| Compound | Space group | Theory | Largest phonon frequency in the Brillouin zone [cm⁻¹] | Mean phonon frequency [cm⁻¹] | Debye temperature θD from the average phonon frequency [K] | Maximum phonon gap [cm⁻¹] | Phonon zero-point energy EZP [meV atom⁻¹] | Gravimetric heat capacity at constant volume (298 K) [J/g·K] |
|---|---|---|---|---|---|---|---|---|
| Ca2ScMoO6 | P21/c | r²SCAN+U | 789 | 339 | 651 | 120 | 63.1 | 0.619 |